Calculated properties

Compound, Space group, Case, Theory, Result
Sr3ZnIn, Cmcm, "(001) surface, 5.6 Å film", r2SCAN+D3(BJ)-ATM+SOC, calculated band gap 0.0 eV
RbLiSe, P4/nmm, -, DFT-HSE06, calculated largest gap near EF 3.444 eV; calculated highest occupied to lowest unoccupied eigenvalue gap 3.444 eV
Nb₆MoRu(100) slab, I4/mmm, slab thickness = 11.3 Å, DFT-HSE06, calculated band gap 0.0 eV
CuBC₄N₄, P-43m, "Al substituting for B, 1 out of 4", DFT-r2SCAN, "a-axis length 5.488 angstrom; ⟨dNN⟩ (dopant site, 4-fold coordination) 1.946 angstrom; volumetric strain based on volume per atom 5.703 %"